formula & case & functional & remark & result \\
\hline
gaseous MoCpH(CO)2 & name: dicarbonyl(cyclopentadienyl)hydridomolybdenum & ωB97X-D3(BJ) & a ground state's spin is unsure & q$_{Hirshfeld}$(Mo) 0.36 e; Hirshfeld charge on the Cp ligand -0.04 e; Hirshfeld charge of the lone H atom attached to the central Mo atom -0.07 e; net Hirshfeld charge of each carbonyl (CO) ligand -0.13 e \\
gaseous MoO2Cl2(NHMe2) & name: dichloro(dimethylamine)dioxomolybdenum & ωB97X-D3(BJ) & - & q$_{Hirshfeld}$(Mo) 0.84 e; Hirshfeld net atomic charge on each oxygen -0.32 e; Hirshfeld q$_{min}$(Cl) -0.25 e; most positive chlorine Hirshfeld atomic charge -0.22 e; Hirshfeld charge on the dimethylamine ligand 0.27 e \\
gaseous Mo(NH3)⁻ & sextet, anion of: amminemolybdenum & ωB97X-D3(BJ) & the ion is at best metastable & q$_{Hirshfeld}$(Mo) -0.90 e; sum of Hirshfeld atomic charges over the NH3 ligand -0.10 e; Hirshfeld atomic spin population of molybdenum 5.12; Hirshfeld spin population on the NH3 ligand -0.11 \\
gaseous Mo(NtBu)(OH) & name: (tert-butylimido)(hydroxo)molybdenum & ωB97X-D3(BJ) & - & q$_{Hirshfeld}$(Mo) 0.51 e; net Hirshfeld charge on the t-butylimido ligand -0.25 e; charge on the hydroxy group from Hirshfeld population analysis -0.26 e; Hirshfeld atomic spin population of molybdenum 3.03; Hirshfeld spin population of the tert-butylimido group -0.07; spin population (Hirshfeld) of the hydroxido ligand 0.05 \\
gaseous MoO2Br2⁺ & doublet, cation of: dibromodioxomolybdenum & ωB97X-D3(BJ) & - & q$_{Hirshfeld}$(Mo) 0.98 e; Hirshfeld net atomic charge on each oxygen -0.20 e; Hirshfeld net atomic charge on each bromine 0.21 e; Hirshfeld atomic spin population of molybdenum -0.03; spin population (Hirshfeld) of each oxygen atom 0.00; spin population (Hirshfeld) of each bromine atom 0.52 \\
gaseous Mo(CO)5(OH2)⁺ & doublet, cation of: aquapentacarbonylmolybdenum & ωB97X-D3(BJ) & - & q$_{Hirshfeld}$(Mo) 0.34 e; Hirshfeld q$_{min}$(CO ligand) 0.07 e; max. signed Hirshfeld charge on one CO ligand 0.08 e; Hirshfeld charge on the aqua ligand 0.27 e; Hirshfeld atomic spin population of molybdenum 0.69; minimum Hirshfeld spin population on a single CO ligand 0.04 \\
gaseous Mo(iPrCp)H2 & name: dihydrido(isopropylcyclopentadienyl)molybdenum & ωB97X-D3(BJ) & - & q$_{Hirshfeld}$(Mo) 0.40 e; Hirshfeld charge on the isopropylcyclopentadienyl ligand 0.00 e; Hirshfeld charge on each terminal H atom bonded to the central Mo -0.20 e; Hirshfeld atomic spin population of molybdenum 2.67; Hirshfeld spin population on the isopropylcyclopentadienyl ligand 0.25; integrated spin density per monoatomic H ligand of the central Mo (Hirshfeld partitioning) 0.04 \\
gaseous Mo(CO)2(CNMe)⁻ & doublet, anion of: dicarbonyl(methyl isocyanide)molybdenum & ωB97X-D3(BJ) & - & q$_{Hirshfeld}$(Mo) -0.11 e; net Hirshfeld charge of each carbonyl (CO) ligand -0.30 e; Hirshfeld charge on the methyl isocyanide ligand -0.29 e; Hirshfeld atomic spin population of molybdenum 0.93; spin population of each coordinated CO from Hirshfeld analysis 0.02; Hirshfeld spin population on the methyl isocyanide ligand 0.02 \\
gaseous MoO3⁻ & doublet, anion of: molybdenum trioxide & ωB97X-D3(BJ) & - & q$_{Hirshfeld}$(Mo) 0.60 e; Hirshfeld net atomic charge on each oxygen -0.53 e; Hirshfeld atomic spin population of molybdenum 0.97; spin population (Hirshfeld) of each oxygen atom 0.01 \\
gaseous MoHF4 & name: tetrafluorohydridomolybdenum & ωB97X-D3(BJ) & - & q$_{Hirshfeld}$(Mo) 0.96 e; q$_{Hirshfeld}$(H) -0.05 e; Hirshfeld q$_{min}$(F) -0.27 e; most positive fluorine Hirshfeld atomic charge -0.18 e; Hirshfeld atomic spin population of molybdenum 0.81; Hirshfeld atomic spin population of hydrogen 0.00 \\
gaseous Mo(cod)(CO)3 & name: tricarbonyl(1,5-cyclooctadiene)molybdenum & ωB97X-D3(BJ) & - & q$_{Hirshfeld}$(Mo) 0.31 e; Hirshfeld charge on the 1,5-cyclooctadiene ligand 0.09 e; Hirshfeld q$_{min}$(CO ligand) -0.14 e; max. signed Hirshfeld charge on one CO ligand -0.13 e \\
gaseous MoSCl⁻ & quintet, anion of: chlorosulfidomolybdenum & ωB97X-D3(BJ) & - & q$_{Hirshfeld}$(Mo) 0.08 e; q$_{Hirshfeld}$(S) -0.64 e; q$_{Hirshfeld}$(Cl) -0.44 e; Hirshfeld atomic spin population of molybdenum 3.79; Hirshfeld atomic spin population of sulfur 0.09; Hirshfeld atomic spin population of chlorine 0.12 \\
gaseous Mo(C4H6)(CO)2⁻ & doublet, anion of: (butadiene)dicarbonylmolybdenum & ωB97X-D3(BJ) & - & q$_{Hirshfeld}$(Mo) 0.28 e; Hirshfeld charge on the butadiene ligand -0.58 e; Hirshfeld q$_{min}$(CO ligand) -0.36 e; max. signed Hirshfeld charge on one CO ligand -0.35 e; Hirshfeld atomic spin population of molybdenum 0.50; Hirshfeld spin population on the butadiene ligand 0.13 \\
gaseous Mo(C6H6)(CO)3 & name: (benzene)tricarbonylmolybdenum & ωB97X-D3(BJ) & - & q$_{Hirshfeld}$(Mo) 0.24 e; Hirshfeld charge on the benzene ligand 0.14 e; net Hirshfeld charge of each carbonyl (CO) ligand -0.13 e \\
gaseous MoF2Cl4 & name: tetrachlorodifluoromolybdenum & ωB97X-D3(BJ) & - & q$_{Hirshfeld}$(Mo) 0.85 e; Hirshfeld net atomic charge on each fluorine -0.19 e; Hirshfeld net atomic charge on each chlorine -0.12 e \\
gaseous MoCl2(CO) & name: carbonyldichloromolybdenum & ωB97X-D3(BJ) & a ground state's spin is unsure & q$_{Hirshfeld}$(Mo) 0.52 e; Hirshfeld net atomic charge on each chlorine -0.28 e; Hirshfeld partial charge on the carbonyl (CO) ligand 0.04 e; Hirshfeld atomic spin population of molybdenum 3.21; spin population (Hirshfeld) of each chlorine atom 0.17; spin population (Hirshfeld) of coordinated CO 0.43 \\
gaseous MoO2Me & name: methyldioxomolybdenum & ωB97X-D3(BJ) & - & q$_{Hirshfeld}$(Mo) 0.85 e; Hirshfeld net atomic charge on each oxygen -0.36 e; Hirshfeld charge of the methyl ligand -0.13 e; Hirshfeld atomic spin population of molybdenum 0.92; spin population (Hirshfeld) of each oxygen atom 0.03; Hirshfeld-partitioned spin population of the methyl fragment 0.01 \\
gaseous MoH3⁺ & quintet, rearranged, cation of: molybdenum trihydride & ωB97X-D3(BJ) & - & q$_{Hirshfeld}$(Mo) 0.90 e; Hirshfeld q$_{min}$(H) -0.07 e; most positive hydrogen Hirshfeld atomic charge 0.09 e; Hirshfeld atomic spin population of molybdenum 3.90; least positive Hirshfeld spin population of any hydrogen atom 0.00; maximum Hirshfeld spin population ρ$_s$(H) 0.06 \\
gaseous MoO(OH)2⁻ & doublet, anion of: dihydroxooxomolybdenum & ωB97X-D3(BJ) & - & q$_{Hirshfeld}$(Mo) 0.23 e; Hirshfeld charge of the lone O atom attached to the central Mo atom -0.50 e; Hirshfeld charge on each OH ligand -0.37 e; Hirshfeld atomic spin population of molybdenum 0.95; integrated spin density on the monoatomic O ligand of the central Mo (Hirshfeld partitioning) -0.03; Hirshfeld spin population ρ$_s$ of each hydroxo group 0.04 \\
gaseous Mo(NtBu)2Br⁻ & singlet, anion of: bromobis(tert-butylimido)molybdenum & ωB97X-D3(BJ) & - & q$_{Hirshfeld}$(Mo) 0.30 e; Hirshfeld charge on each tert-butylimido ligand -0.45 e; q$_{Hirshfeld}$(Br) -0.41 e \\
gaseous MoO2Cl & name: chlorodioxomolybdenum & ωB97X-D3(BJ) & - & q$_{Hirshfeld}$(Mo) 0.86 e; Hirshfeld net atomic charge on each oxygen -0.34 e; q$_{Hirshfeld}$(Cl) -0.19 e; Hirshfeld atomic spin population of molybdenum 0.93; spin population (Hirshfeld) of each oxygen atom 0.03; Hirshfeld atomic spin population of chlorine 0.01 \\
gaseous MoMeF2 & name: difluoro(methyl)molybdenum & ωB97X-D3(BJ) & - & q$_{Hirshfeld}$(Mo) 0.72 e; Hirshfeld charge of the methyl ligand -0.15 e; Hirshfeld net atomic charge on each fluorine -0.29 e; Hirshfeld atomic spin population of molybdenum 2.76; Hirshfeld-partitioned spin population of the methyl fragment 0.07; spin population (Hirshfeld) of each fluorine atom 0.08 \\
gaseous MoCl2(NH2)⁺ & triplet, cation of: amidodichloromolybdenum & ωB97X-D3(BJ) & - & q$_{Hirshfeld}$(Mo) 0.86 e; Hirshfeld net atomic charge on each chlorine -0.01 e; net Hirshfeld charge on the amido (NH2) group 0.17 e; Hirshfeld atomic spin population of molybdenum 1.83; spin population (Hirshfeld) of each chlorine atom 0.11; amido ligand spin population (Hirshfeld) -0.05 \\
gaseous MoF5(NHtBu)⁻ & doublet, anion of: (tert-butylamido)pentafluoromolybdenum & ωB97X-D3(BJ) & - & q$_{Hirshfeld}$(Mo) 0.84 e; Hirshfeld q$_{min}$(F) -0.38 e; most positive fluorine Hirshfeld atomic charge -0.30 e; Hirshfeld charge on the tert-butylamido ligand -0.24 e; Hirshfeld atomic spin population of molybdenum 0.83; least positive Hirshfeld spin population of any fluorine atom 0.00 \\
gaseous Mo(C4H6)(CO)2⁺ & doublet, cation of: (butadiene)dicarbonylmolybdenum & ωB97X-D3(BJ) & a ground state's spin is unsure & q$_{Hirshfeld}$(Mo) 0.63 e; Hirshfeld charge on the butadiene ligand 0.22 e; Hirshfeld q$_{min}$(CO ligand) 0.04 e; max. signed Hirshfeld charge on one CO ligand 0.12 e; Hirshfeld atomic spin population of molybdenum 0.84; Hirshfeld spin population on the butadiene ligand 0.03 \\
gaseous MoF2(NH2) & name: amidodifluoromolybdenum & ωB97X-D3(BJ) & - & q$_{Hirshfeld}$(Mo) 0.73 e; Hirshfeld net atomic charge on each fluorine -0.30 e; net Hirshfeld charge on the amido (NH2) group -0.12 e; Hirshfeld atomic spin population of molybdenum 2.75; spin population (Hirshfeld) of each fluorine atom 0.09; amido ligand spin population (Hirshfeld) 0.07 \\
gaseous Mo(PhEt)(CO)2⁻ & doublet, anion of: dicarbonyl(ethylbenzene)molybdenum & ωB97X-D3(BJ) & - & q$_{Hirshfeld}$(Mo) 0.19 e; Hirshfeld charge on the ethylbenzene ligand -0.54 e; net Hirshfeld charge of each carbonyl (CO) ligand -0.33 e; Hirshfeld atomic spin population of molybdenum 0.50; Hirshfeld spin population on the ethylbenzene ligand 0.14; spin population of each coordinated CO from Hirshfeld analysis 0.18 \\
gaseous Mo(NCMe)2⁺ & sextet, cation of: bis(acetonitrile)molybdenum & ωB97X-D3(BJ) & - & q$_{Hirshfeld}$(Mo) 0.45 e; Hirshfeld charge on each acetonitrile ligand 0.27 e; Hirshfeld atomic spin population of molybdenum 4.65; Hirshfeld spin population on each acetonitrile ligand 0.18 \\
gaseous Mo(CNMe) & name: (methyl isocyanide)molybdenum & ωB97X-D3(BJ) & a ground state's spin is unsure & q$_{Hirshfeld}$(Mo) 0.25 e; Hirshfeld charge on the methyl isocyanide ligand -0.25 e; Hirshfeld atomic spin population of molybdenum 4.15; Hirshfeld spin population on the methyl isocyanide ligand -0.15 \\
gaseous Mo(NtBu)(NH2)2⁻ & doublet, anion of: diamido(tert-butylimido)molybdenum & ωB97X-D3(BJ) & - & q$_{Hirshfeld}$(Mo) 0.22 e; net Hirshfeld charge on the t-butylimido ligand -0.53 e; Hirshfeld charge per amido ligand -0.35 e; Hirshfeld atomic spin population of molybdenum 0.97; Hirshfeld spin population of the tert-butylimido group -0.05; ρ$_{spin}$(Hirshfeld) per NH₂ ligand 0.04 \\
gaseous MoF5(NCO)⁺ & doublet, cation of: pentafluoro(isocyanato)molybdenum & ωB97X-D3(BJ) & - & q$_{Hirshfeld}$(Mo) 1.25 e; Hirshfeld q$_{min}$(F) -0.12 e; most positive fluorine Hirshfeld atomic charge -0.07 e; Hirshfeld charge on the isocyanato ligand 0.30 e; Hirshfeld atomic spin population of molybdenum 0.01; spin population (Hirshfeld) of each fluorine atom 0.00 \\
gaseous MoH2Cl3⁻ & triplet, anion of: trichlorodihydridomolybdenum & ωB97X-D3(BJ) & - & q$_{Hirshfeld}$(Mo) 0.36 e; Hirshfeld net atomic charge on each hydrogen -0.12 e; Hirshfeld q$_{min}$(Cl) -0.41 e; most positive chlorine Hirshfeld atomic charge -0.34 e; Hirshfeld atomic spin population of molybdenum 1.70; spin population (Hirshfeld) of each hydrogen atom 0.00 \\